DFT results

| Crystal | Symmetry | Case | Functional | Remark | Result |
|---|---|---|---|---|---|
| SnTiSe2Te2 | Pm | - | LDA | doubtful | average DOS within approximately ±0.2 eV of the Fermi level 0.372 states/eV per atom |
| ZnCuS2(010) slab | Pmc21 | 19.5 Å thick | PW91 | - | average DOS within approximately ±0.2 eV of the Fermi level 0.706 states/eV per atom |
| SrLa | - | (11-20) film, about 8 Å thick | PBEsol | - | average DOS within approximately ±0.2 eV of the Fermi level 1.856 states/eV per atom |
| Re2C(10-10) slab | P63/mmc | 9.9 Å thick | PBEsol+SOC | - | average DOS within approximately ±0.2 eV of the Fermi level 0.505 states/eV per atom |
| PbSi3C3Sn | R3m | - | rev-vdW-DF2 | - | average DOS within approximately ±0.2 eV of the Fermi level 0.218 states/eV per atom |
| NiPdSi2(100) slab | Pmn21 | 11.9 Å thick | r2SCAN | - | average DOS within approximately ±0.2 eV of the Fermi level 0.368 states/eV per atom |
| ordered Ta0.25Nb0.75(110) slab | Fm-3m | 11.7 Å thick | LDA | - | average DOS within approximately ±0.2 eV of the Fermi level 1.444 states/eV per atom |
| NbWCN | P3m1 | - | BLYP | - | average DOS within approximately ±0.2 eV of the Fermi level 0.151 states/eV per atom; average Fermi velocity 3.415 10⁵ m/s |